{"compound": "Y on the Hf sublattice paired with a missing O atom at the 180° ferroelectric domain wall on (100) in polar orthorhombic (Pca2₁) HfO₂", "system": "reversed-tetragonal wall with registered polar layers, Q = +1, defect parts at (0, 0, 0) and (-0.25, -0.25, -0.25) in the non-polar parent's cell, O on a 3-fold site, one defect per 51 Å² of domain wall, DW motion with oxygen crossing the cation layer", "method": "PBEsol on r2SCAN+rVV10 geometries", "remark": "not checked against measurements", "energy barrier for moving the defect-free domain wall over the same wall area [eV]": 0.103}
{"compound": "La on the Hf sublattice paired with a missing O atom at the 180° ferroelectric domain wall on (110) in polar orthorhombic (Pca2₁) Hf₀.₅Zr₀.₅O₂", "system": "tetragonal pattern reversed, polar layers in registry, cation order in alternating planes along c, q = +1, defect at (0, 0, 0) and (0.25, -0.25, -0.25) in fractional coordinates of the non-polar parent cell, CN = 3 O site, 74 Å² of wall per defect, O goes through the cation plane during motion", "method": "r2SCAN on r2SCAN+rVV10 geometries", "remark": "not checked against measurements; depends on the cell's width", "energy barrier for moving the defect-free domain wall over the same wall area [eV]": 0.262}
{"compound": "Fe in place of Zn at the 180° domain wall on (21-30) in wurtzite ZnO", "system": "an IDB* with a kink every 2½ cells, whose step moves those kinks, charge +1, one defect per 89 Å² of wall", "method": "r2SCAN+rVV10", "remark": "not checked against measurements", "energy barrier for moving the defect-free domain wall over the same wall area [eV]": 0.491}
{"compound": "Pb-for-Ba substitution at the (100) 180° domain wall of tetragonal BaTiO₃", "system": "SrTiO₃-clamped a and b axes, net charge 0 on the defect, crystal coordinates (0, 0, 0) in the non-polar parent cell, defect density on the wall 1 per 65 Å², wall moving as a whole flat front", "method": "r2SCAN+rVV10", "remark": "not checked against measurements", "energy barrier for moving the defect-free domain wall over the same wall area [eV]": 0.321}